Computed values

crystal  symmetry  system  method  result
trigonal Cu6GaIn3O12Sc2  P-31m  -  DFT-PBEsol  enthalpy of mixing ΔH_mix from the P-3m1 end members Cu2InGaO4 and Cu2InScO4 6.981 meV/atom
orthorhombic Pb2SSe  Pmn2_1  -  DFT-PBEsol  formation energy -0.53 eV/atom
HfZrO4  P21/m  (010) surface, 3.6 Å film  DFT-PBEsol  CBM depth below vacuum 2.61 eV
monoclinic GeS4Sn  P2/m  two-dimensional structure, 1-layer-thick film  PBE+D3(BJ)  CBM depth below vacuum 5.49 eV